## Mg2CoCu3O6 [Pm]
HSE06 results
remark: doubtful: it includes the strain energy of another functional's geometry
enthalpy of mixing ΔH_mix from the Pmmn end members MgCu2O3 and MgCo2O3: -121.0 meV per atom